Simulation summary

LDA on r2SCAN+rVV10 geometries predicts that a ferroelectric o-phase (Pca21) Hf₀.₅Zr₀.₅O₂ (001) layer between two grounded Mo (110) contacts (8 cation planes thick, ordered alloy, bcc Mo strained to fit the film, abrupt single-domain model, polarization counted from cubic fluorite, with Ta in place of all the outermost cations and 1/2 O added for each outermost cation at its top interface) (remark: not checked against measurements) has a difference between the polarities in the two interfaces' mean electron barrier (polarized up minus down) of -0.27 eV and an energy difference between the polarities (polarized up minus down) of -0.50 J/m². r2SCAN-D4//ωB97X-D3(BJ) gives the gas-phase ligand exchange NbCl5 + SiH3N(CH3)2 → Nb(N(CH3)2)Cl4 + SiH3Cl (remark: not checked against measurements) a reaction enthalpy at 298 K of -42.7 kJ/mol.